DFT results

zinc blende InP, Er substituting for In, neutral, defect concentration 1 × 10²⁰ cm⁻³ | PBEsol (partly with r2SCAN force constants) + T-matrix and Boltzmann transport (remark: the same calculation in r2SCAN missed its lab check) | lattice thermal conductivity at 200 K 28.8 W/(m K) | lattice thermal conductivity at 400 K 15.9 W/(m K) | lattice thermal conductivity at 600 K 10.7 W/(m K)
SiO2/Al0.25Ga0.75N stack with interfaces on the polar Al0.25Ga0.75N faces, mean line of the regular O atoms inside the amorphous SiO2 in a stack | PBEsol ΔSCF on HSE06 geometries (remark: one small model of the interface) | core-level O 1s binding energy (from the valence band maximum of Al0.25Ga0.75N, calibrated to one measured line) 530.38 eV
gas-phase reaction Al2Cl6 → 2 AlCl3 | a collision-limit estimate on r2SCAN-D4//PBE0-D3(BJ) (remark: not checked against measurements) | log10 of an upper bound on the high-pressure rate constant in s⁻¹ (200 °C) 4.1 | log10 of an upper bound on the high-pressure rate constant in s⁻¹ (300 °C) 6.6 | log10 of an upper bound on the high-pressure rate constant in s⁻¹ (400 °C) 8.4
gaseous P(SiH3)2, name: bis(silyl)phosphorus | ωB97M-V without VV10//ωB97X-D3(BJ) (remark: not checked against measurements) | mean static electronic polarizability 12.8 Å³
SiO2 on Si3N4 (model 2), O atom (bonded to 2 Si at 1.62 to 1.64 Å with an angle of 146°; 5.1 Å into the amorphous SiO2 from the interface) in a stack | HSE06 ΔSCF (remark: atoms' shifts narrowly missed their lab check; one small model of the interface) | core-level O 1s binding-energy shift (relative to the mean line inside the amorphous SiO2) 0.16 eV
single gas-phase pair of neutral Nb and Sb atoms, lowest electronic state found, classical scattering, repulsive part of the potential, vs. center-of-mass energy | scalar-relativistic CCSD(T) (remark: not checked against measurements; less sure, as one determinant describes the pair poorly) | momentum-transfer cross section (at 100 eV) 5.48 Å² | momentum-transfer cross section (at 300 eV) 3.41 Å² | momentum-transfer cross section (at 1000 eV) 1.88 Å² | momentum-transfer cross section (at 3000 eV) 1.02 Å²
bare (110) face of tungsten, reaction HfCl4 → HfCl3* + Cl* at a full inhibitor layer of butyl(dimethylamino)dimethylsilane (bound by SiMe2(nBu)(NMe2) → SiC8H20N* + ½ H2; 2.0 per nm²), less one molecule per cell,, 1.48 nm² supercell | optB88-vdW//r2SCAN+rVV10 (remark: not checked against measurements; the top may be a constrained point on the way into the layer) | transition-state energy (relative to the separated reactants) -0.59 eV | shift of the transition-state energy by the inhibitor (inhibited less uninhibited surface, each at its best site) 1.85 eV
amorphous HfO2 with 6.7 OH per nm², reaction O-H* + Hf(NMe2)4 → O-Hf(NMe2)3* + HNMe2 (Hf(NMe2)4 = tetrakis(dimethylamido)hafnium), 1.19 nm² cell | optB88-vdW//r2SCAN+rVV10 (remark: r2SCAN+rVV10 missed its lab check on barriers; a lower path may exist; one patch of a glass that a learned potential made) | transition-state energy (relative to the separated reactants) -2.01 eV
amorphous indium gallium zinc oxide with an atomic ratio of In:Ga:Zn = 5:1:3, O atom (bonded to 3 In and 1 Zn; 3.32 Å from the defect) at an O vacancy holding one H (charge -1; as H on metal; the missing O was bonded to 2 In, 1 Ga and 1 Zn; nearest metals In at 1.8 Å, In at 1.9 Å, In at 2.7 Å, In at 3.3 Å and Ga at 3.6 Å) | LAK on r2SCAN geometries (remark: such values missed their lab check; a learned potential made the glass; it may ionize in a larger cell; metals trap two of the electrons, and in HSE06 such forms are almost never as stable as charge +1) | quadrupole coupling C_Q of ¹⁷O -1.78 MHz
gaseous TiOI, name: iodooxotitanium | ωB97X-D3(BJ) | Hirshfeld charge on the Ti atom 0.69 e | Hirshfeld charge on the O atom -0.44 e | Hirshfeld charge on the I atom -0.25 e | Hirshfeld spin population on the Ti atom 1.04 | Hirshfeld spin population on the O atom -0.06 | Hirshfeld spin population on the I atom 0.01
fluorinated (10-10)-oriented wurtzite ZnO, fluorine areal density 11.9×10¹⁴ cm⁻², reaction Zn* + F* + Si(CH3)3(OCH3)(g) → Zn(OCH3)* + SiF(CH3)3(g) at a top Zn atom (originally bonded to 4 F and 1 O), 1.34 nm² surface cell | rev-vdW-DF2//r2SCAN+rVV10 (remark: not checked against measurements; the surface is metastable, as it has a lower form) | reaction energy of the ligand's uptake -0.59 eV
H2O + Sn(OH)3(NHSn(OH)3) → Sn(OH)3(NH2) + Sn(OH)4 (in water), pure water as a continuum only, non-dissociated solutes at 1 mol/L | ωB97M-V/SMD//B3LYP-D4 (remark: checked against only a few measurements) | Gibbs energy of reaction at 25 °C -19.1 kJ/mol | electronic energy of reaction 6.9 kJ/mol
the aqueous cleavage of the Si-O bond of Si(OSiH3)2(OH)-OSiH3 (a cluster model of SiO2) by water (helped by H2PO4⁻), 3 further explicit waters, etchant at 1 mol/L, associative path | ωB97M-V/SMD//B3LYP-D4 (remark: this method missed its lab check; in ωB97M-V/SMD it lies below a neighboring minimum, so is no barrier from that side) | Gibbs energy of the third transition state relative to the separated reactants (H transfer, 25 °C) 55.2 kJ/mol | Gibbs energy of the fourth transition state relative to the separated reactants (Si-O breaks, 25 °C) 56.0 kJ/mol
4-layer stack of WSi2N4 in AbBcBbA BcCaCcB AbBcBbA BcCaCcB stacking, stacking listed bottom to top, anions in uppercase | r2SCAN+rVV10 (remark: not checked against measurements) | calculated band gap 2.09 eV
clean Mo(110) vs. amorphous SiO2 with 4.1 OH/nm², initial uptake of bis(ethylbenzene)molybdenum after the inhibitor pyridine (100 Pa; a layer with a one-molecule gap in each cell wherever it stays), partial pressure of the precursor: 10 Pa | transition-state theory on rev-vdW-DF2//r2SCAN+rVV10 (no better than guessing on published processes) (remark: this method missed its lab check on sticking probabilities; first steps on ideal surfaces, not a film's selectivity; one patch of a glass that a learned potential made; the limits are for a further step that takes 1 s or no time; the slab has a lower form; this approach missed its lab check on selectivity; uptake on Mo(110) is rough; uptake on SiO2 is rough) | lower limit of log10 of the uptake rate on Mo(110) over that on SiO2 (150 °C) -11.5 | lower limit of log10 of the uptake rate on Mo(110) over that on SiO2 (250 °C) -9.4 | lower limit of log10 of the uptake rate on Mo(110) over that on SiO2 (350 °C) -7.9 | upper limit of log10 of the uptake rate on Mo(110) over that on SiO2 (150 °C) -9.2 | upper limit of log10 of the uptake rate on Mo(110) over that on SiO2 (250 °C) -4.8 | upper limit of log10 of the uptake rate on Mo(110) over that on SiO2 (350 °C) -1.9
gaseous WOBr2, name: dibromooxotungsten | r2SCAN-D4//ωB97X-D3(BJ) (remark: not checked against measurements; a ground state's spin is unsure) | vertical ionization energy 8.52 eV | adiabatic ionization energy 8.32 eV | vertical electron affinity 1.80 eV | adiabatic electron affinity 1.85 eV